First-principles data

Mg3Ru (space group I4/mmm), neutral Mg vacancy (site 3 of 3), 32-atom cell, Ru-rich / r2SCAN+SOC (remark: doubtful: it includes the strain energy of another functional's geometry) / formation energy 1.23 eV
AuHS (space group Aem2, orthorhombic), two-dimensional crystal, 3-layer / HSE12 / theoretical smallest direct gap 3.271 eV
SrBiSe2F (space group P4/nmm, tetragonal), two-dimensional crystal, 1-layer-thick film / r2SCAN+D3(BJ) / hole mass (harmonic mean over directions) 0.101 m_e
CoSn2 (space group I4/mcm), Cr substituting for Co, 1 in 8 / MACE-MPA-0 (machine-learned potential) / substitution energy 0.76 eV
(100) ε1-Cu3Ge surface (space group Pmmn, orthorhombic), 6.2-Å-thick slab / PET-OMat-S (machine-learned potential) / surface energy 0.97 J/m2
Al4NP3 (space group Cm), Sn substituting for Al (site 3 of 4), 1 in 16 / optB88-vdW (remark: doubtful: it includes the strain energy of another functional's geometry) / substitution energy 2.48 eV
Ga4Al2P3Sb3 (space group P3m1), neutral Al vacancy (next to 3 P and 1 Sb), 36-atom cell, from the pure elements / HSE06 (remark: doubtful: it includes the strain energy of another functional's geometry) / formation energy 3.74 eV
Fe3CoN4 (space group P-43m) / PET-OMat-S (machine-learned potential) / volume 9.5 Å³/atom
YVGe (space group P4/nmm), (001) surface, 7.6 Å film / r2SCAN / work function 2.44 eV
TaNiSi (space group P-62m), As substituting for Si (next to 3 Ni and 6 Ta), 16.7% As / HLE17 / density of states within about 0.4 eV of the Fermi level 0.705 states/eV per atom
Mn3CoSi4 (space group R3, rhombohedral), point defect Ni_{Co}, 1 of 4 replaced / PET-OMat-S (machine-learned potential) / substitution energy 0.17 eV
ordered Ga0.75Al0.25As0.75Sb0.25 (space group R3m, rhombohedral) / SevenNet-0 (machine-learned potential) / elastic constant C44 20.25 GPa / Poisson's ratio (Hill average) 0.312 / Vickers hardness (empirical estimate) 3.531 GPa / longitudinal speed of sound in a polycrystal 4.217 km/s / transverse speed of sound in a polycrystal 2.202 km/s / elastic Debye temperature 250.6 K